rock-salt tantalum(IV) carbide, S substituting for Ta (STa) | r²SCAN (remark: not checked against measurements) | lowest principal value of the force dipole tensor (positive when it dilates the crystal) -0.6 eV | second-largest principal component of the elastic dipole tensor (positive if the defect expands the lattice) -0.6 eV | P_1 (elastic dipole principal values ordered P_1 ≥ P_2 ≥ P_3, positive for dilatation of the crystal) 3.9 eV
bulk AgCl (Fm-3m), etch reaction AgCl(s) + CO(g) → AgCl(CO)(g) | HSE06-D3(BJ)//r²SCAN+rVV10 (remark: only r2SCAN+rVV10 has a lab check's verdict) | overall reaction energy per removed atom 1.22 eV